crystal  symmetry  case  method  remark  result
gas-phase ion-pair formation e⁻ + In(O)Me → InMe⁺ + O⁻ + e⁻  -  -  r²SCAN-D4//ωB97X-D3(BJ)  not checked against measurements  Eth (thermochemical, 0 K) 9.38 eV
H2O + I → HI + OH reaction with all species adsorbed on Al/Ir-terminated IrAl(110)  -  -  harmonic transition-state theory on r²SCAN+rVV10//rev-vdW-DF2  the same calculation in rev-vdW-DF2 missed its lab check on barriers; the saddle is mainly another motion than the bond's breaking  log10 of the forward rate constant in s⁻¹ at 200 °C, per site at unit coverages -0.9; log10 of the forward rate constant in s⁻¹ at 300 °C, per site at unit coverages 1.4; log10 of the forward rate constant in s⁻¹ at 400 °C, per site at unit coverages 3.0; lg(k_rev/s⁻¹) at 300 °C, site-normalised, unit coverages 11.6
InGaZnO4 in a low-density amorphous state at 4.75 g/cm³  -  In atom (neighbours O at 2.05, 2.07, 2.10, 2.13 and 2.22 Å; nearest metal Zn at 3.10 Å), defect-free, quenched sample 4  LAK ΔSCF on r²SCAN geometries  not checked against measurements; a learned potential made the glass  ΔEB(In 3d) with respect to the pristine-film In average -0.26 eV
Ca and Ti co-doped wurtzite AlN (16.7% and 16.7% of cation sites, respectively)  -  (0001) film at -1% biaxial strain, one quasi-random Al32Ca8Ti8N48 cell  DFT-PBEsol  not checked against measurements  longitudinal sound velocity v33^D 8.79 km/s
a-Si3N4 surface bearing 4.3 NH2 groups and 4.3 NH groups per nm²  -  reaction N-H* + Ge2H6 → N-GeH3* + GeH4, 1.16 nm² cell, gas at 10 Pa  transition-state theory on ωB97M-V//r²SCAN+rVV10  r2SCAN+rVV10 missed its lab check on sticking probabilities; its edge-sharing tetrahedra may be unusually reactive; one patch of a glass that a learned potential made; the slab has a lower form  Arrhenius activation energy Ea with the adsorbed state as initial state, T = 250 °C 1.54 eV; log10 k_fwd (k_fwd in s⁻¹, adsorbed reactant) at 250 °C -2.6; common logarithm of the rate coefficient for the reverse process (per second) at 250 °C -1.8; log10 of the reactive uptake coefficient at 250 °C -14.2
GaN  P63mc  wurtzite structure, under a constant hydrostatic pressure of 4 GPa, in tension along [2-1-10], other stresses relaxed, stress and strain counted from the hydrostatic state  DFT-PBEsol  -  true stress at 1% tensile strain 2.86 GPa; true stress at 2.5% tensile strain 6.95 GPa; true stress at 5% tensile strain 13.3 GPa; true stress at 7.5% tensile strain 18.9 GPa; true stress at 10% tensile strain 23.8 GPa; true stress at 12.5% tensile strain 28.0 GPa
Ga-doped wurtzite AlN with Ga on 16.7% of cation sites  -  stress-free, one quasi-random Al40Ga8N48 cell, single domain  DFT-r2SCAN  not checked against measurements  piezoelectric stress constant e33 1.29 C/m²; piezoelectric stress constant e31 -0.54 C/m²; piezoelectric stress constant e15 -0.31 C/m²; substrate-clamped piezoelectric coefficient (e31,f) -0.88 C/m²
InP (space group F-43m) doped with 7.3×10²⁰ cm⁻³ S occupying 3.7% of the P sublattice  -  periodic array of neutral dopants, at the undoped r2SCAN+rVV10 lattice, no spin-orbit coupling  LAK on r²SCAN geometries  the same calculation in HSE06 missed its lab check; the sampled k-points may miss some valleys  electron Drude effective mass 0.309 m₀; unscreened plasma energy ħω_p 1.80 eV